Computed values

Calculations on an N atom (bonded to 2 C and Hf; one of 3 alike) of intact adsorbed Hf(NEtMe)4 on (101) face of alpha-cristobalite (SiO₂) bearing 4.9 fluorine atoms per square nanometer (adsorbed at a surface density of 0.61 × 10¹⁴ per cm²) with r2SCAN on r2SCAN+rVV10 geometries yield a Q_Bader of N (ground state) of -1.29 e, a q_Bader(N) with the core hole (hole charge included) of -1.19 e, a number of electrons gained by the adsorbate on core-hole formation from Bader analysis, which overestimates the charge transfer of 0.07 and a max–min spread in initial-state N 1s chemical shifts among like atoms of 0.22 eV.
Calculations on an N atom (in C8H24N4Ta; bonded to 2 C and Ta; accepting an H bond from N; one of 4 alike) of the adsorbed product of the step N-H* + Ta(NMe2)5 → N-Ta(NMe2)4* + HNMe2 on (111) face of TiN with NH filling all positions of the missing next nitrogen layer (adsorbed at a surface density of 1.08 × 10¹⁴ per cm²) with r2SCAN on r2SCAN+rVV10 geometries (remark: an idealized termination; the product may have lower forms; the hole is probably overscreened in this small cell) yield a q_Bader(N) with the core hole (hole charge included) of -1.18 e and a number of electrons gained by the adsorbate on core-hole formation from Bader analysis, which overestimates the charge transfer of 0.50.
Calculations on an N atom (bonded to 2 C and Al; accepting an H bond from O) of intact adsorbed Al(NMe2)3 on OH/H-terminated Si(100)-(2×1) (one of each per dimer, all OH on the same side of the dimer row) (adsorbed at a surface density of 0.85 × 10¹⁴ per cm²) with r2SCAN on r2SCAN+rVV10 geometries (remark: the surface is metastable, as it has a lower form; at best metastable, as a reacted form is lower) yield a Q_Bader of N (ground state) of -1.43 e, a q_Bader(N) with the core hole (hole charge included) of -1.28 e and a number of electrons gained by the adsorbate on core-hole formation from Bader analysis, which overestimates the charge transfer of 0.15.
Calculations on an N atom (in H3N2; bonded to H and N, and to Ga of the surface) of the adsorbed product of the step N2H4 → NHNH2* + H* (N2H4 dissociates at a bond to H) on clean (10-10) surface of GaN (adsorbed at a surface density of 1.01 × 10¹⁴ per cm²) with r2SCAN on r2SCAN+rVV10 geometries (remark: the product may have lower forms) yield a Q_Bader of N (ground state) of -0.89 e, a q_Bader(N) with the core hole (hole charge included) of -0.84 e and a number of electrons gained by the adsorbate on core-hole formation from Bader analysis, which overestimates the charge transfer of 0.35.
With r2SCAN on r2SCAN+rVV10 geometries, we obtain for an N atom (bonded to 3 C, and to Ta of the surface) of intact adsorbed NMe3 on clean (100) facet of the cubic polymorph of TaN (distorted structure) (adsorbed at a surface density of 0.65 × 10¹⁴ per cm²) (remark: the thin slab distorts; the surface is metastable, as it has a lower form) a Q_Bader of N (ground state) of -1.13 e.
Calculations on an N atom (bonded to 2 C and Zr; one of 2 alike) of intact adsorbed Zr(NEtMe)4 on bare NiSi(010), in the setting Pnma, whose b is the shortest axis (coverage 0.44 per nm²) with r2SCAN on r2SCAN+rVV10 geometries (remark: the thin slab distorts; the surface is metastable, as it has a lower form; partly dissociated, with a bond stretched by over 18%) yield a Q_Bader of N (ground state) of -1.24 e, a q_Bader(N) with the core hole (hole charge included) of -1.19 e and a number of electrons gained by the adsorbate on core-hole formation from Bader analysis, which overestimates the charge transfer of 0.58.
Calculations on an N atom (in NH; bonded to H, and to O of the surface; donating an H bond to O) of reacted atomic N (turned into NH (with H from the slab, on O)) on hydroxyl-terminated α-Al₂O₃(0001) at a bridging OH coverage of 15.3 nm⁻² (adsorbed at a surface density of 0.73 × 10¹⁴ per cm²) with r2SCAN on r2SCAN+rVV10 geometries (remark: other products may be lower; less sure, as electrons probably drifted into a level that the hole pulls down) yield a q_Bader(N) with the core hole (hole charge included) of -0.47 e, a local spin magnetic moment on N in the core-hole state of 0.20 Bohr magnetons and a number of electrons gained by the adsorbate on core-hole formation from Bader analysis, which overestimates the charge transfer of 0.91.
Calculations on an N atom (bonded to 2 H and C, and to Cu of the surface) of intact adsorbed aniline on adsorbate-free Cu (100) facet (adsorbed at a surface density of 0.99 × 10¹⁴ per cm²) with r2SCAN on r2SCAN+rVV10 geometries yield a Q_Bader of N (ground state) of -1.25 e, a q_Bader(N) with the core hole (hole charge included) of -1.31 e and a number of electrons gained by the adsorbate on core-hole formation from Bader analysis, which overestimates the charge transfer of 0.64.
Calculations on Ge on Al's site next to Li on Al's site in wurtzite AlN [P63mc] (charge -1, atom: N with 1 Ge at 1.82 Å, 2 Al at 1.85 Å and 1 Li at 2.06 Å, 1.8 Å from the defect) with DFT (r2SCAN) yield a QTAIM atomic charge of N in the ground state of -2.06 e and a Δq_Bader(N) relative to the pristine bulk of 0.35 e.
With r2SCAN on r2SCAN+rVV10 geometries, we obtain for an N atom (in BClH3N2; bonded to H, B and N) of the adsorbed product of the step N-BCl2* + N2H4 → N-BCl(NHNH2)* + HCl (earlier: BCl3 binds at N-H and loses Cl as HCl) on β-Si₃N₄(0001) slab terminated by 6.0 NH₂ and 6.0 NH per square nanometer of surface (adsorbed at a surface density of 0.67 × 10¹⁴ per cm²) (remark: the product may have lower forms) a Q_Bader of N (ground state) of -1.22 e, a q_Bader(N) with the core hole (hole charge included) of -1.11 e and a number of electrons gained by the adsorbate on core-hole formation from Bader analysis, which overestimates the charge transfer of 0.18.
Calculations on an N atom (bonded to 2 H and C, and to Ga of the surface; donating an H bond to O) of intact adsorbed aniline on bare (010) face of beta-Ga₂O₃ (adsorbed at a surface density of 0.73 × 10¹⁴ per cm²) with r2SCAN on r2SCAN+rVV10 geometries (remark: the surface is metastable, as it has a lower form) yield a Q_Bader of N (ground state) of -1.32 e, a q_Bader(N) with the core hole (hole charge included) of -1.27 e and a number of electrons gained by the adsorbate on core-hole formation from Bader analysis, which overestimates the charge transfer of 0.27.
Calculations on a nitrogen-on-oxygen substitution adjacent to a calcium-on-hafnium substitution in monoclinic hafnium(IV) oxide [P2₁/c] (charge +3, on the O site with 3 Hf at 2.04 to 2.14 Å, atom: N with 3 O at 1.40 to 1.46 Å and 3 Hf at 2.61 to 2.69 Å, part of the defect) with DFT (r2SCAN) yield a QTAIM atomic charge of N in the ground state of 0.38 e.
Calculations on a carbon-on-boron substitution adjacent to an aluminum-on-boron substitution in h-boron nitride (experimental lattice constants, q = +1) with DFT (r2SCAN) yield a Q_N (Bader, single atom at r = 0.8 Å from the defect centre) of -1.85 e, a Q_N (Bader, single atom at r = 1.9 Å from the defect centre) of -1.80 e, a Q_N (Bader, single atom at r = 2.1 Å from the defect centre) of -2.24 e, a Q_B (Bader, single atom at r = 2.2 Å from the defect centre) of 2.22 e, a Q_B (Bader, single atom at r = 2.3 Å from the defect centre) of 2.21 e and a Q_N (Bader, single atom at r = 2.6 Å from the defect centre) of -1.83 e.
Calculations on N on C's site next to Sc on Si's site in 4H-SiC [P63mc] (4H polytype, charge 0, on the C site with 4 Si at 1.88 to 1.90 Å and the Si site with 4 C at 1.88 to 1.89 Å, atom: N with 3 Si at 1.83 Å and 1 Sc at 2.11 Å, part of the defect) with DFT (r2SCAN) yield a QTAIM atomic charge of N in the ground state of -2.26 e.
With DFT (r2SCAN), we obtain for N on As's site next to Se on As's site in zinc-blende GaAs [F-43m] (charge +1, atom: N with 4 Ga at 2.03 to 2.09 Å, part of the defect) a QTAIM atomic charge of N in the ground state of -1.34 e.
With r2SCAN on r2SCAN+rVV10 geometries, we obtain for an N atom (bonded to 2 H and N) of intact adsorbed N2H4 on p(2×2) asymmetric-dimer phase of clean Si₀.₅Ge₀.₅(100) (adsorbed at a surface density of 0.82 × 10¹⁴ per cm²) (remark: one random arrangement of the alloy) a Q_Bader of N (ground state) of -0.74 e.
With r2SCAN on r2SCAN+rVV10 geometries, we obtain for an N atom (in C8H20N2OTa; bonded to 2 C and Ta) of the adsorbed product of the step O-Ta(NtBu)(NEt2)2* + H2O → O-Ta(NtBu)(NEt2)(OH)* + HNEt2 (earlier: Ta(NtBu)(NEt2)3 binds at O-H and loses NEt2 as HNEt2) on am-Ta₂O₅ with a surface OH concentration of 4.7 per nm² (adsorbed at a surface density of 0.79 × 10¹⁴ per cm²) (remark: one small patch, and a learned potential made the glass; the surface is metastable, as it has a lower form; the product may have lower forms) a Q_Bader of N (ground state) of -1.26 e, a q_Bader(N) with the core hole (hole charge included) of -1.18 e and a number of electrons gained by the adsorbate on core-hole formation from Bader analysis, which overestimates the charge transfer of 0.13.